Computed values

| Formula | System | Theory | Remark | Lattice contribution to the thermal conductivity at 200 K [W m⁻¹ K⁻¹] | Lattice contribution to the thermal conductivity at 400 K [W m⁻¹ K⁻¹] | Lattice contribution to the thermal conductivity at 600 K [W m⁻¹ K⁻¹] |
|---|---|---|---|---|---|---|
| aluminum nitride | Cr<sub>i</sub> center, charge state +3, 3 unpaired electrons, free-carrier scattering neglected, defect concentration 1 × 10²⁰ cm⁻³, directionally averaged | HSE06 (partly with r²SCAN force constants) + T-matrix and Boltzmann transport | the same calculation in r2SCAN missed its lab check on dopants that give free carriers; the defect's scattering is probably a little low; leaves out scattering by the defect's spin or reorientation | 211 | 109 | 78.4 |
| magnesium oxide | C<sub>i</sub> center, +4 charge state, 1 × 10²⁰ defects per cm³, excluding phonon scattering by free carriers | HSE06 (partly with r²SCAN force constants) + T-matrix and Boltzmann transport | the same calculation in r2SCAN missed its lab check on dopants that give free carriers; the defect's scattering is probably a little low | 46.3 | 26.5 | 18.6 |